Calculations on Ti2InC (space group R-3m) with DFT (r2SCAN) yield a CIE L* of 77, an a* (CIELAB colour) of -1, a yellowness (b*) of 1 and a CIELAB chroma C* of 2. Calculations on orthorhombic Tl2AgZnBr5 (space group Cmc21) with r2SCAN+rVV10 yield a calculated band-gap energy of 2.51 eV. Calculations on tetragonal Mg3Ag12Zn (space group P4/mmm) with DFT (r2SCAN) yield an unscreened free-carrier plasma energy ħω_p of 8.19 eV, a lowest of the three principal unscreened plasma energies of 7.95 eV, a lowest plasmon frequency of 7.29 eV, a localized surface plasmon resonance quality factor −ε1/ε2 at 633 nm of 9.7, a percentage of solar radiation absorbed by an opaque slab of 12 % and a visible light transmittance of a 10 nm film of 61 %. With DFT (r2SCAN), we obtain for tetragonal Pa2GeAs3 (space group P-4m2) a C_abs/V of a small sphere in water (400–700 nm) of 12 μm²/μm³ and a C_abs/V of a small sphere in water (700–1350 nm) of 4.6 μm²/μm³. Calculations on Na2LaCeTi4O12 (space group C2) with r2SCAN+U yield a m*_DOS (electrons) of 2.0 m0, an effective density of states in the conduction band at 300 K of 7e+19 cm^-3, an energy separation to the next conduction band of the same spin of 0.00 eV, an exchange splitting between the conduction band minima of the two spin channels of 0.03 eV, a valence-band hole effective mass of 40 m0 and a valence-band density-of-states effective mass of 10 m0. With r2SCAN+rVV10, we obtain for tetragonal Ba2Pd3AuSb4 (space group P-4m2) an ε1 at 633 nm of -2.4 and an absorptive part ε2 of the complex permittivity for 633 nm light of 9.2. With DFT (r2SCAN), we obtain for orthorhombic Ca2Pt2Ga (space group Immm) a CIE L* of 76, an a* (CIELAB colour) of -5, a yellowness (b*) of 8 and a CIELAB chroma C* of 10. Calculations on tetragonal Li2InAlTe4 (space group I-4) with r2SCAN+rVV10 yield a K/G of 2.32, a vl of 3.25 km/s, a S-wave velocity VS of 1.70 km/s, an average sound velocity of 1.90 km/s, a Debye temperature θD of 180 K and an amorphous limit of the lattice thermal conductivity of 0.37 W/m-K. With DFT (r2SCAN), we obtain for triclinic Sc3WMn8 (space group P1) an elastic stiffness constant C44 of 67.1 GPa, an elastic stiffness constant C55 of 63.3 GPa, an elastic stiffness constant C66 of 63.5 GPa, an elastic stiffness constant C14 of 9.5 GPa, an elastic stiffness constant C15 of 3.2 GPa and an elastic stiffness constant C16 of 1.5 GPa. Calculations on trigonal LaHfNbO6 (space group P-31c) with DFT (r2SCAN) yield a CBM effective mass of 5.70 m0. With DFT (r2SCAN), we obtain for tetragonal MgNiPt2 (space group P4/mmm) a shear elastic modulus of 81.9 GPa, a Young's modulus of 214 GPa, a Poisson's ratio of 0.30, a mass per unit volume of 13.9 g/cm³, a B of 181 GPa and a universal elastic anisotropy index of 0.90. Calculations on tetragonal Sr2Ag3ZnIn4 (space group P-4m2) with DFT (r2SCAN) yield an unscreened free-carrier plasma energy ħω_p of 5.34 eV, a lowest of the three principal unscreened plasma energies of 4.11 eV, a lowest plasmon frequency of 10.07 eV, a localized surface plasmon resonance quality factor −ε1/ε2 at 633 nm of 0.94, a percentage of solar radiation absorbed by an opaque slab of 30 % and a visible light transmittance of a 10 nm film of 35 %. Calculations on Sc2RuP (space group Amm2) with DFT (r2SCAN) (remark: metallic, and in good metals electrons carry most of the heat) yield a K/G of 2.60, a vl of 5.88 km/s, a S-wave velocity VS of 2.97 km/s, an average sound velocity of 3.32 km/s, a Debye temperature θD of 381 K and an amorphous limit of the lattice thermal conductivity of 0.97 W/m-K. Calculations on tetragonal Y3ScAl4 (space group P4/mmm) with DFT (r2SCAN) yield a hyperbolic bandwidth of 0.00 eV and an avg. Im ε_inter for λ from 800 to 2500 nm of 24. With DFT (r2SCAN), we obtain for tetragonal LaMg8Ir4 (space group I4/mmm) an average Bader charge of La of 1.32 e, an average Bader charge of Mg of 1.42 e and an average Bader charge of Ir of -3.18 e. With DFT (r2SCAN), we obtain for Ba3Lu2OsO9 (space group P-3m1) a formation energy of -2.92 eV per atom.